DFT results

Task: estimate the r²SCAN result for half-Heusler TaRhSn.
Answer: maximum Pockels coefficient r_max 2.20 pm/V, largest EO figure of merit n³r 173 pm/V, largest n³r divided by the dielectric constant along the field 6.48 pm/V and refr. index 4.281

Task: estimate the r²SCAN result for BaBiSbO6 [P-31c] (at a temperature of 600 K).
Answer: lattice thermal conductivity (kL) 2.4 W/(m K), lattice contribution to thermal conductivity in the isotopically pure limit 2.4 W/(m K), lattice contribution to the thermal conductivity with 100 nm grains 2.0 W/(m K), phononic thermal diffusivity 1.0 mm²/s, ρc_v 2.32 MJ/(m³ K) and specific-heat-weighted anharmonic phonon linewidth in percent of frequency 2.7

Q: What does r2SCAN+U give for Ba2CaCuMn2F14 [C2/c] (at 300 K)?
A: The third- to second-order force ratio F3/F2 in percent at classical thermal displacements is 20, the four-phonon percentage of the total scattering rate of heat-carrying phonons is 12 and the 100 × κC/(κP + κC) is 36.

Q: What does r²SCAN give for CaCr2Se4 [P2/m] (at a temperature of 600 K)?
A: The a-axis lattice thermal conductivity of a single 100 nm grain is 2.9 W/(m K), the b-axis lattice thermal conductivity of a single 100 nm grain is 3.9 W/(m K) and the intragranular κ_lat along the c axis (grain size 100 nm) is 1.8 W/(m K).

Task: estimate the r2SCAN+rVV10 and r2SCAN result for C5H11KO8S [P21].
Answer: 44 component of the elastic stiffness tensor in Voigt notation 6.2 GPa, 55 component of the elastic stiffness tensor in Voigt notation 11.5 GPa, 66 component of the elastic stiffness tensor in Voigt notation 11.6 GPa, 15 component of the elastic stiffness tensor in Voigt notation -0.7 GPa, 25 component of the elastic stiffness tensor in Voigt notation -4.0 GPa and 35 component of the elastic stiffness tensor in Voigt notation -3.1 GPa

Task: estimate the r2SCAN+rVV10 result for YInSeS [R3m] (at a temperature of 300 K).
Answer: lattice thermal conductivity (kL) 0.88 W/(m K), lattice contribution to thermal conductivity in the isotopically pure limit 0.88 W/(m K), lattice contribution to the thermal conductivity with 100 nm grains 0.72 W/(m K), phononic thermal diffusivity 0.60 mm²/s, ρc_v 1.46 MJ/(m³ K) and specific-heat-weighted anharmonic phonon linewidth in percent of frequency 6.9

Task: estimate the HSE06+SOC result for Bi3CuS5 [C2/m].
Answer: σ/τ in the direction of maximum conductivity at zero doping and T = 300 K 0.0034 ×10¹⁸ per Ω m s, σ/τ in the direction of maximum conductivity at zero doping and T = 600 K 0.28 ×10¹⁸ per Ω m s, σ/τ in the direction of maximum conductivity at zero doping and T = 900 K 1.5 ×10¹⁸ per Ω m s, undoped σ/τ along the second-best conducting axis at room temperature 0.0014 ×10¹⁸ per Ω m s, undoped σ/τ along the second-best conducting axis at 600 K 0.12 ×10¹⁸ per Ω m s and undoped σ/τ along the second-best conducting axis at 900 K 0.65 ×10¹⁸ per Ω m s

Task: estimate the r²SCAN result for NbCoSi [Pnma].
Answer: temperature coefficient of resistivity at room temperature 0.40 % per K, volume resistivity at 77 K 4.4 μΩ·cm, 300 K resistivity of a 8 nm line along the most conductive of the three axes 78 μΩ·cm, 300 K current-weighted mean free path of conduction electrons 11 nm, Drude lifetime τD at room temperature 39 fs and electronic part of the thermal conductivity at room temperature derived from the electrical resistivity via the W–F law 15 W/(m K)